First-principles data

* cubic RhBiTe (space group P2$_1$3, No. 198), start: HSE06, carriers: holes: G0W0@HSE06, with spin-orbit coupling where it matters, averaged at 300 K, over all directions average hole effective mass (G0W0) 0.37 m0
* Sr3Pd2 (space group I4/mmm), (107) surface: r²SCAN+rVV10 work function 2.5 eV
* tetragonal Be$_4$CsP$_3$ (space group P4/mmm, No. 123): r²SCAN+rVV10 V/N 17 A^3/atom
* tetragonal ZnPt$_3$Hf$_2$(001) (space group P4mm, No. 99): r2SCAN meta-GGA surface formation energy 1.9 J/m²